## CrW<sub>4</sub>Nb<sub>5</sub> (No. 123)
r2SCAN results
density: 12.65 g/cm³
mean distance to the nearest neighbour: 2.766 Å
lattice constant a: 3.201 Å
lattice constant c: 16.04 Å
mean distance from the Cr site to its 8 nearest neighbours: 2.723 Å

## Au2Pd2SnBi (Cmcm)
r2SCAN results
density: 12.92 g/cm³
mean distance to the nearest neighbour: 2.788 Å
lattice constant a: 6.030 Å
lattice constant b: 13.27 Å
lattice constant c: 6.006 Å
mean distance from the Pd site to its 12 nearest neighbours: 2.915 Å

## Ga<sub>4</sub>Pt<sub>2</sub>CoCa (No. 166)
PBEsol results
density: 9.634 g/cm³
mean distance to the nearest neighbour: 2.602 Å
lattice constant a: 4.181 Å
lattice constant c: 26.24 Å
mean distance from the Pt site to its 10 nearest neighbours: 2.697 Å

## Pd2Se3 (R-3m)
r²SCAN+rVV10 results
density: 7.610 g/cm³
mean distance to the nearest neighbour: 2.493 Å
lattice constant a: 3.753 Å
lattice constant c: 48.26 Å
mean distance from the Se site to its 3 nearest neighbours: 2.498 Å

## Si<sub>5</sub>S<sub>6</sub> (No. 12)
r2SCAN results
density: 2.771 g/cm³
mean distance to the nearest neighbour: 2.344 Å
lattice constant a: 6.226 Å
lattice constant b: 10.75 Å
lattice constant c: 6.263 Å
β of the conventional cell: 108.0 °

## krypton (No. 225)
HSE06+D3 results
density: 2.520 g/cm³
measured: Kr (solid, Fm-3m): density = 2823 kg/m³ (solid at melting point)

## W<sub>3</sub>TiCN<sub>3</sub> (No. 156)
r2SCAN results
density: 13.35 g/cm³
mean distance to the nearest neighbour: 2.141 Å
lattice constant a: 2.927 Å
lattice constant c: 10.95 Å
mean distance from the W site to its 6 nearest neighbours: 2.194 Å

## AlRe<sub>4</sub>W (No. 216)
PBEsol results
density: 16.95 g/cm³
mean distance to the nearest neighbour: 2.683 Å
lattice constant a: 7.208 Å
mean distance from the Re site to its 6 nearest neighbours: 2.548 Å

## NiSeBr (C2/m)
r²SCAN+rVV10 results
density: 5.051 g/cm³
mean distance to the nearest neighbour: 2.317 Å
lattice constant a: 11.12 Å
lattice constant b: 3.370 Å
lattice constant c: 8.710 Å
β of the conventional cell: 118.7 °

## Rb2CsNbO4 (Ama2)
PBEsol results
density: 3.856 g/cm³
mean distance to the nearest neighbour: 2.206 Å
lattice constant a: 8.316 Å
lattice constant b: 8.340 Å
lattice constant c: 11.44 Å

## SnAlV<sub>6</sub> (No. 143)
r2SCAN results
density: 6.503 g/cm³
mean distance to the nearest neighbour: 2.476 Å
lattice constant a: 6.902 Å
lattice constant c: 8.381 Å

## Au2CoGeS4 (Pmn21)
r2SCAN results
remark: not the ground state
density: 6.399 g/cm³
mean distance to the nearest neighbour: 2.271 Å
lattice constant a: 7.462 Å
lattice constant b: 7.032 Å
lattice constant c: 6.466 Å
mean distance from the Co site to its 4 nearest neighbours: 2.323 Å